{"compound": "BaPd2Ge", "space_group": "P63/mmc", "method": "PBEsol", "mean atomic volume [Å3/atom]": 22.8}
{"compound": "PdCuSn", "space_group": "I4/mmm", "system": "(001) surface, 6.8 Å film", "method": "PET-MAD-S 1.6 (machine-learned potential)", "surface energy per unit area [J m⁻²]": 0.80}
{"compound": "BaZrIr", "space_group": "No. 129", "method": "r2SCAN", "enthalpy of formation [eV per atom]": -0.56}
{"compound": "Mn4ZrTiSe8", "space_group": "No. 2", "method": "PBEsol", "total magnetic moment per atom [μB per atom]": 1.08}
{"compound": "K2TiBr4I2", "space_group": "C2/m", "system": "(001) surface, 6.2 Å film", "method": "HSE06", "ionization potential [eV]": 6.67}
{"compound": "(010) LaAuS2 surface", "space_group": "No. 12", "system": "6.9 Å film", "method": "r2SCAN", "E_vac − E_CBM [eV]": 3.28}
{"compound": "In5Al3As8", "space_group": "P222", "system": "neutral Al-on-In antisite (site 4 of 4), 32-atom cell", "method": "evGW0@r2SCAN", "computed largest E_g near the Fermi energy [eV]": 1.157, "computed E_LUMO − E_HOMO [eV]": 1.157}
{"compound": "Pt9Li2Ag", "space_group": "P-3m1", "method": "vdW-DF3-opt1", "enthalpy of formation [eV per atom]": -0.26}
{"compound": "Hf2Ti2Al3", "space_group": "No. 65", "method": "MACE-MPA-0 (machine-learned potential)", "mean atomic volume [Å3/atom]": 17.8}
{"compound": "Mo8Rh4Al3Ni", "space_group": "No. 139", "method": "r2SCAN", "enthalpy of formation [eV per atom]": -0.14}
{"compound": "(11-20) RbEuS2 surface", "space_group": "No. 166", "system": "4.1 Å film", "method": "HSE06", "remark": "doubtful: it includes the strain energy of another functional's geometry", "surface energy per unit area [J m⁻²]": 0.49}
{"compound": "AgCu8Se6", "space_group": "No. 148", "system": "neutral Cu self-interstitial, 30-atom cell", "method": "rev-vdW-DF2", "density of states N(E) averaged over approximately E_F ± 0.4 eV [states/eV per atom]": 0.485}
{"compound": "(001) V3Cu2 surface", "space_group": "No. 139", "system": "6.9 Å film", "method": "HSE06", "density of states N(E) averaged over approximately E_F ± 0.2 eV [states/eV per atom]": 0.893}
{"compound": "CsKO8Cl2", "space_group": "R-3m", "method": "PBEsol", "Hill shear modulus [GPa]": 5.43, "Hill-averaged Young's modulus [GPa]": 14.49, "elastic stiffness coefficient c11 [GPa]": 22.90, "elastic stiffness coefficient c12 [GPa]": 11.32, "elastic stiffness coefficient c13 [GPa]": 12.74, "elastic stiffness coefficient c33 [GPa]": 15.20}
{"compound": "BaNpP2O8", "space_group": "No. 15", "system": "neutral O-site vacancy (site 4 of 4), 48-atom cell, from the pure elements", "method": "MACE-MPA-0+D3(BJ) (machine-learned potential)", "energy of formation [eV]": 4.83}
{"compound": "(100) Zn5S3Se2 surface", "space_group": "No. 44", "system": "7.7 Å film", "method": "PBEsol", "E_vac − E_CBM [eV]": 3.67}